{"formula": "MgZnSiO4", "sg": "C2/m", "case": "-2% uniaxial strain along [010]", "xc": "CHGNet 0.3.0 (machine-learned potential)", "volume per atom [Å³ per atom]": 10.9}
{"formula": "Hg2ZnTe3", "sg": "C2", "case": "-1% biaxial strain in the (001) plane", "xc": "PBE", "volume per atom [Å³ per atom]": 31.4}